Simulation summary

Task: estimate the r²SCAN (our DFT code, on a learned potential's structure, mesh ang: 32) result for a Σ13(320) iridium grain boundary with chlorine replacing the host atom at the large-volume site.
Answer: segregation energy normalized by the number of defects -3.33 eV

Q: What does LDA (CP2K, on a learned potential's structure, mesh ang: 28, transmission mesh ang: 130) give for a vacancy-containing (10-13) GB in Ru (tight site vacant)?
A: The specific GB resistivity γ is 0.558 fΩ m².

Task: estimate the the mean of r²SCAN and BEEF-vdW result for O* on strained Ni(111) (ε = -3%).
Answer: O adsorption energy at 1/4 ML coverage -2.22 eV, E$_{ads}$(O) from 1/4 to 1/2 ML -1.02 eV, differential O adsorption energy from 1/2 to 1 ML 0.67 eV, Δφ(θ = 1/4 ML) 0.95 eV, vertical vibrational frequency of oxygen at a coverage of 1/4 monolayer 534 cm-1 and energy change ΔE for reversing the order of the top two layers beneath an oxygen adlayer 0.00 eV/atom

Q: What does DFT (r2SCAN) give for substitutional S on Si site 3 (1 Ge and 3 Si neighbours) in plane 5 of the a-Ti$_{0.50}$(Si,Ge)0.50/Si$_{0.5}$Ge$_{0.5}$ contact (wide sample 3)?
A: The dopant-induced volume change is 5.82 Å3, the energy change remaining after removal of the dopant is 9e-05 eV and the unrecovered volume change after removing the dopant (magnitude) is 0.13 Å3.

Q: What does HSE06 (our DFT code, free layers: 2, k points: 12, layers: 4) give for oxygen adsorbed on Hf(0001) with a subsurface Nb layer?
A: The O adsorption energy at 1/4 ML coverage is -6.50 eV.

Q: What does r²SCAN (VASP, free layers: 2, k points: 12, layers: 4, spin orbit: False) give for oxygen adsorbed on a single atomic layer of aluminum on tungsten (110)?
A: The O adsorption energy at 1/4 ML coverage is -4.76 eV and the E$_{ads}$(O) from 1/4 to 1/2 ML is -4.40 eV.

Q: What does r²SCAN (VASP, on a learned potential's structure, cutoff ev: 450, grain ang: 15, mesh ang: 45, relaxed ang: 10) give for a Σ11 CSL boundary in Cu with a (113) boundary plane?
A: The interfacial energy of the grain boundary is 0.36 J m⁻².

Q: What does r²SCAN (VASP, free layers: 2, k points: 12, layers: 4) give for O$_{2}$ on Pt(111) precovered with 3/4 ML O under +4% strain?
A: The dissociation barrier of O$_{2}$ is 1.5 eV, the ΔE for dissociative adsorption of O$_{2}$ is 0.28 eV and the work function prior to adsorption of O$_{2}$ is 6.41 eV.

Task: estimate the r²SCAN (VASP, relaxed, arrangements: 3) result for boron diffusion via Si⁰–Si²⁺–O in Si(001)/SiO$_{2}$ interface model A (entry 34, d(Si–Si) = 2.38 Å, ∠Si–O–Si = 142°).
Answer: net energy change on hopping -0.410 eV

Q: What does r²SCAN (VASP) give for chemisorbed oxygen on Ti(0001) dosed at 400 K with 123 L of O$_{2}$?
A: The differential O adsorption energy at the final coverage is -4.74 eV and the average oxygen chemisorption energy is -5.90 eV.

Task: estimate the r²SCAN (VASP, on a learned potential's structure, cutoff ev: 450, mesh ang: 32) result for a Σ9(221) grain boundary in Cu with S for its roomy atom, in a 2-fold cell.
Answer: segregation energy normalized by the number of defects -0.61 eV and interfacial energy of the grain boundary 0.6 J m⁻²

Task: estimate the HSE06 + spin-orbit coupling result for a-Ti$_{0.50}$Si$_{0.50}$/Si interface model 14 with P_Si in plane 4 (site 1, 4 Si in the first shell).
Answer: energy change on segregation from the bulk -0.41 eV and change in electron Schottky barrier height -0.545 eV

Q: What does HSE06 + spin-orbit coupling give for In in a void of the film (site 3, with 2 Ti and 8 Ge as neighbours) at a contact of amorphous Ti0.50Ge0.50 on Ge, sample 2?
A: The energy change on segregation from the bulk is -0.18 eV and the change in electron Schottky barrier height is -0.067 eV.

Q: What does HSE06 (VASP, on relaxed structures, arrangements: 3) give for H hopping along P(for O)-Si⁴⁺-CH2(for O) in amorphous SiO2, model A (around 60: Si-O-Si 133° and 140°)?
A: The formation energy with respect to the atom in crystalline silicon is -3.06 eV.

Q: What does HSE06 (VASP, on relaxed structures, cutoff ev: 550, fock grid: Normal, hybrid on mesh: True) give for Si migration along the O-Si⁴⁺-O path at the Si(001)/SiO$_{2}$ interface under -3.0% strain (model B, around site 1, Si-O-Si angles 123° and 150°)?
A: The net energy change on hopping is -0.840 eV.

Q: What does DFT (r2SCAN) give for the gallium dopant replacing silicon at site 1 of plane 1, next to 3 Ti, 2 Ge and 1 Si atoms, at the interface between Si$_{0.5}$Ge$_{0.5}$ and amorphous Ti$_{0.62}$(Si,Ge)0.38 (sample 3)?
A: The dopant-induced volume change is 2.86 Å3, the energy change remaining after removal of the dopant is 9e-05 eV and the unrecovered volume change after removing the dopant (magnitude) is 0.12 Å3.